Calculated properties

With full matrix elements in PBEsol, on HSE06's bands, we obtain for zinc-blende MgS a full-matrix-element hole mobility of 9 cm²/Vs.
With full matrix elements in PBEsol, on HSE06's bands, we obtain for AlIn3O6 in No. 148 a full-matrix-element hole mobility of 2.8 cm²/Vs.
With full matrix elements in PBEsol, on HSE06's bands, we obtain for spinel Sc2ZnS4 a full-matrix-element hole mobility of 48 cm²/Vs.
With full matrix elements in PBEsol, on HSE06's bands, we obtain for AlCd2AgSe4 in No. 121 a full-matrix-element hole mobility of 32 cm²/Vs.
Calculations on chalcopyrite SnMgP2 with full matrix elements in PBEsol, on HSE06's bands yield a full-matrix-element hole mobility of 130 cm²/Vs.
With full matrix elements in PBEsol, on HSE06's bands, we obtain for ZnMg2P2 in No. 156 a full-matrix-element hole mobility of 75 cm²/Vs.
With full matrix elements in PBEsol, on HSE06's bands, we obtain for AlYCO in No. 186 a full-matrix-element hole mobility of 41 cm²/Vs.
With full matrix elements in PBEsol, on HSE06's bands, we obtain for ZnIn2SnO6 in R3 a full-matrix-element hole mobility of 2.1 cm²/Vs.
Calculations on LiSbO3 in No. 148 with full matrix elements in PBEsol, on HSE06's bands yield a full-matrix-element hole mobility of 1 cm²/Vs.
With full matrix elements in PBEsol, on HSE06's bands, we obtain for chalcopyrite-type CuPN2 a full-matrix-element hole mobility of 11 cm²/Vs.